First-principles data

- O vacancy capturing one H in amorphous In-Ta-O (In:Ta = 5:1): r2SCAN meta-GGA (remark: a learned potential made the glass; not checked against measurements; the RPA puts such levels lower in energy; single trapped electrons weren't searched, and may be lower in hybrids; at some sites another trap is over 1 eV lower) std. dev. of the charge-state transition level ε(+1/-1) over sites 0.18 eV, standard deviation of the (+1/-1) charge transition level over sites, after any downhill hop in each charge state 0.29 eV
- O-site vacancy in 5:1 In:Nb amorphous oxide (cation atomic ratio): HISS (remark: a learned potential made the glass; not checked against measurements; single trapped electrons weren't searched, and may be lower in hybrids; some of its traps are shallow in r2SCAN, and may ionise in a larger cell; at some sites another trap is over 1 eV lower) std. dev. of the charge-state transition level ε(+2/0) over sites 0.51 eV, standard deviation of the (+2/0) charge transition level over sites, after any downhill hop in each charge state 0.58 eV
- oxygen interstitial (O_i) in a-In-Ga-Zn-O with In:Ga:Zn = 2:3:1: HISS (remark: a learned potential made the glass; not checked against measurements, and a related check on crystals missed) std. dev. of the charge-state transition level ε(0/-2) over sites 0.24 eV, standard deviation over sites of the (0/-2) transition level above the valence band maximum 0.23 eV
- an O vacancy in amorphous In-Ga-Zn oxide (In:Ga:Zn = 3:2:1): r2SCAN meta-GGA (remark: a learned potential made the glass; not checked against measurements; the RPA puts such levels lower in energy; some of its traps are shallow in r2SCAN, and may ionise in a larger cell; at some sites another trap is over 1 eV lower) standard deviation of the (+2/0) charge transition level over sites, after any downhill hop in each charge state 0.25 eV